Computed values

low-density a-InGaZnO4 (ρ = 5.53 g/cm³), O atom (bonded to 2 In and 2 Zn; 2.81 Å from the defect) at an O vacancy (charge 0; the missing O was bonded to 2 In, 1 Ga and 1 Zn; nearest metals Ga at 1.4 Å, Zn at 1.6 Å, In at 2.5 Å, In at 2.9 Å and Ga at 3.1 Å) by LAK on r2SCAN geometries (remark: such values missed their lab check; a learned potential made the glass) => C_Q (e²qQ/h) of ¹⁷O -2.09 MHz
Ti5Si3 (space group P63/mcm), dissolved Sn, rich limits set by the pure elements or spontaneous vacancies, ignoring other compounds by PBEsol on r2SCAN geometries (remark: not checked against measurements; this route is in doubt) => equilibrium activation energy for diffusion by the interstitial mechanism, relative to its most stable site (Ti-rich limit) 4.44 eV, equilibrium activation energy for diffusion by the interstitial mechanism, relative to its most stable site (Si-rich limit) 3.09 eV
low-density amorphous SiO2 network, one triplet O2 molecule, at one cell's lowest site, centred 3.03 Å from the nearest atom of the undisturbed glass, closest contact O to O 3.07 Å by PBE0-D3(BJ) on r2SCAN+rVV10 geometries (remark: not checked against measurements; the glass is a bond-switching model; the search can miss sites where the gas takes an electron or reacts) => dissolution energy (referenced to the free gas, negative if favorable) -0.20 eV
gallium zinc oxide (amorphous, 5 Ga per 1 Zn), Ga atom (neighbours O at 1.84, 1.86, 1.99, 2.01 and 2.11 Å; nearest metal Ga at 2.83 Å; 3.4 Å from the defect) at interstitial H (charge +1; as a hydroxyl; nearest metals Ga at 2.4 Å, Ga at 2.6 Å, Ga at 2.6 Å, Ga at 2.8 Å and Ga at 3.4 Å) by HSE06 on r2SCAN geometries (remark: such values missed their lab check; a learned potential made the glass; includes a lasting rearrangement of the glass) => nuclear quadrupole coupling constant C_Q of ⁷¹Ga -18.0 MHz, asymmetry parameter η of the electric field gradient tensor 0.82